Calculated properties

* ThCr2Si2-type PrCo2Si2: DFT-PBE shear elastic modulus 84.8 GPa, Young's modulus E 209 GPa
* vacancy-ordered double perovskite Rb2PtBr6, gap: HSE06, wavelength: 589, thickness: 500: r²SCAN+rVV10 with independent particles and HSE06's gap, at long wavelengths static refractive index in the independent-particle approximation 2.11, Δn(ω→0) in the IPA 0.000
* LiH2PO4 in C2: r²SCAN+rVV10 ΔHf -1.9 eV atom⁻¹; vs experimental value: LiH2PO4 (Pna21): formation enthalpy = -1586.6 kJ/mol, or -2.0555 eV/atom (298 K)
* Cr2OSe2 in I4/mmm: r²SCAN+rVV10 net spin moment 0.0 μB/atom
* VF4 in Pmna: a study of an altermagnet's splitting in HSE06 (with r²SCAN+U+rVV10's k-mesh correction) (remark: from a coarse k-mesh) average altermagnetic splitting ⟨ΔE⟩ from HSE06 0.003 eV
* MnNi6Ge6 in P6/mmm: DFT-r2SCAN net spin moment 0.0 μB/atom
* K2SrSn4 in R3m: DFT-PBE net spin moment 0.0 μB/atom
* K2AuAs in Cmcm: HSE06 with spin-orbit coupling Eg (HSE06+SOC) 1.44 eV, E_inv (HSE06, negative for inverted bands) 1.49 eV
* Cs2TiSb2S6 in P-3: r²SCAN+rVV10 ρ_calc 3.94 g cm⁻³, ΔE vs. competing phases 19 meV atom⁻¹, atomisation energy per atom 3.82 eV atom⁻¹
* CaVF5 in C2/c: r²SCAN+U ρ_calc 3.04 g cm⁻³, ΔE vs. competing phases -2 meV atom⁻¹
* LiSbBr6 in R-3: r²SCAN+rVV10 net spin moment 0.0 μB/atom
* BaIr3Sn4 in P4/mmm: DFT-r2SCAN volume 23 Å3/atom
* Ti2Cu2In in P4/mbm, no spin: DFT-r2SCAN ΔHf -0.2 eV atom⁻¹
* NaFeF6 in R-3: r²SCAN+U (remark: the magnetic order is undecided) net spin moment 0.4 μB/atom
* Ca2Ag3Pb in P-6m2: DFT-r2SCAN ρ_calc 6.93 g cm⁻³, atomisation energy per atom 2.95 eV atom⁻¹, total density of states (TDOS) at EF 0.29 per eV per atom
* Ca3B2N8 in Cmmm: DFT-PBE ΔHf -0.6 eV atom⁻¹